With PET-OMat-S (machine-learned potential), we obtain for tetragonal Au5Ni in #123 a lowest zone-center optical phonon frequency (negative if imaginary) of 40.01 cm-1.

Calculations on tetragonal AlLa3Y2 in #123 with DFT (PBEsol) yield a lowest zone-center optical phonon frequency (negative if imaginary) of 48.64 cm-1.

With hybrid DFT (HSE06), we obtain for tetragonal CaCuO2 in #123 (-1% uniaxial strain along [100]) a lowest zone-center optical phonon frequency (negative if imaginary) of 157.5 cm-1.

Calculations on MgGa2Ge in P4/mmm with DFT (PBEsol) yield a lowest zone-center optical phonon frequency (negative if imaginary) of 66.10 cm-1.

Calculations on ilmenite-type MgGeO3 in R-3 (+3% biaxial strain in the (10-10) plane) with rigid-ion Morse (force field) yield a lowest zone-center optical phonon frequency (negative if imaginary) of 177.8 cm-1.

Calculations on 2H-niobium diselenide in #194 (+4.5% biaxial strain in the (0001) plane, other dimensions held) with r2SCAN+D3(BJ) yield a lowest zone-center optical phonon frequency (negative if imaginary) of 15.89 cm-1.

With DFT (PBEsol), we obtain for LiO in P42/mnm (remark: doubtful: two programs disagree under PBEsol) a lowest zone-center optical phonon frequency (negative if imaginary) of 115.5 cm-1.

With DFT (r2SCAN), we obtain for SrPdPt2O6 in Cmmm (+4.5% biaxial strain in the (100) plane, other dimensions held) a lowest zone-center optical phonon frequency (negative if imaginary) of 102.6 cm-1.